Computed values

NbSi2 (space group P6_222), Pd impurity, rich limits set by the pure elements or spontaneous vacancies, ignoring other compounds; PBEsol on r2SCAN geometries (remark: the same calculation in r2SCAN missed its lab check; this route is in doubt); equilibrium E_a for Nb-vacancy-assisted diffusion from the ground-state site, Nb-rich 10.04 eV; equilibrium activation energy Q for diffusion via Nb vacancies in the Si-rich limit, measured from its lowest-energy site 6.47 eV